tetragonal Zr₂Si in #140, Zr lattice sites left vacant at random, 6.2 per 100 lattice sites, or 9% of the Zr sites, begun with parallel moments; r²SCAN on PBEsol geometries (remark: from only one cell; not fully relaxed; this functional tends to overestimate metals' moments; relaxed without spin); density of states at the Fermi level 0.64 states/(eV atom)
baddeleyite (ZrO₂), Ti_Zr–Hf_Zr, charge 0, atom: Ti with 7 O at 1.88 to 2.34 Å, part of the defect; r2SCAN meta-GGA; ground-state partial charge on titanium from Bader analysis 2.31 e
orthorhombic PbZrO₃, point defect Re_Pb, on the 4h site with 8 O neighbours at a mean 2.73 Å; r2SCAN meta-GGA; Re–O nearest-neighbour bond length for charge -2 2.07 angstrom; rhenium displacement from the lattice site in the -2 charge state 1.48 angstrom; Re–O nearest-neighbour bond length for charge -3 2.14 angstrom; rhenium displacement from the lattice site in the -3 charge state 1.48 angstrom
bilayer of GaSe-type Ga2SSe (Se-Ga-Ga-S from the bottom) on ZrS2 in AbC AbbA stacking, sites lettered from the bottom, anions in capitals, strained to a common lattice; rev-vdW-DF2 (remark: not checked against measurements); VB edge position relative to E_vac on the upper side -6.239 eV; vacuum-aligned CBM (top-side vacuum reference) -5.637 eV
the transition state of the gas-phase silylation Cu(dmap)2 + SiH2Cl2 → Cu(SiHCl2)(dmap) + Hdmap, doublet path, step 1 of 2; Hdmap: 1-dimethylamino-2-propanol, dmap: 1-dimethylamino-2-propoxide; ωB97X-D3(BJ); H-O bond distance (bond that forms during the reaction) 1.26 angstrom; H-O Mayer bond order (bond formed by the reaction) 0.33
cubic Si in #227, Mo substituting for Si at an undissociated 60° dislocation, Burgers vector 1/2⟨110⟩, line along ⟨110⟩, glide plane (111), core structure: glide set, with a 5/7 ring and its core atoms paired along the line, one defect per 15.4 Å of line; HSE06 on r²SCAN geometries (remark: not checked against measurements); lowest-formation-energy charge state in the dislocation core, EF at midgap 0.00 e; most stable charge state in the bulk with the Fermi level at mid-gap 0.00 e; core-site defect level (+1/0) above bulk Ev 0.51 eV; (0/-1) transition level above the bulk valence band maximum for the defect in bulk material 1.12 eV
gaseous RhCp(CO)(CNMe), name: carbonyl(cyclopentadienyl)(methyl isocyanide)rhodium; G0W0@ωB97X-D3(BJ)//ωB97X-D3(BJ) (remark: not checked against measurements); negative of the energy of occupied level 19 relative to vacuum, counted from the highest, degenerate levels grouped 22.3 eV; negative of the energy of occupied level 20 relative to vacuum, counted from the highest, degenerate levels grouped 25.0 eV; negative of the energy of occupied level 21 relative to vacuum, counted from the highest, degenerate levels grouped 26.7 eV; negative of the energy of occupied level 22 relative to vacuum, counted from the highest, degenerate levels grouped 29.8 eV; negative of the energy of occupied level 23 relative to vacuum, counted from the highest, degenerate levels grouped 33.5 eV
Pd in Fm-3m, interstitial I, most stable site, I taken from I2 gas; r²SCAN+rVV10 on rescaled r²SCAN geometries (remark: not checked against measurements; run without spin, though r2SCAN would give the crystal moments; the small cell strains the interstitial, raising its energy); heat of solution without zero-point correction 4.13 eV; solution energy with zero-point vibrational energy (ZPVE) evaluated at the r2SCAN level 4.15 eV